{"compound": "BaCuGe3 (1 0 0)", "space_group": "#107", "system": "film thickness 6.8 Å", "method": "r2SCAN", "surface energy [J/m2]": 0.69}
{"compound": "stishovite (SiO2)", "system": "(1 0 0) slab, film thickness 10.5 Å", "observed": "SiO2 (phase not stated): mean surface energy 0.287 J/m²", "method": "non-SCC DFTB (tight binding)", "surface energy [J/m2]": 0.88}
{"compound": "MgZn2O3 (0 1 0)", "space_group": "#9", "system": "film thickness 9.6 Å", "method": "BEEF-vdW", "remark": "doubtful: it includes the strain energy of another functional's geometry", "surface energy [J/m2]": 1.22}
{"compound": "BaNiGa3", "space_group": "I4mm", "system": "(100) surface, 6.6 Å film", "method": "r2SCAN+rVV10", "remark": "doubtful: it includes the strain energy of another functional's geometry", "surface energy [J/m2]": 0.99}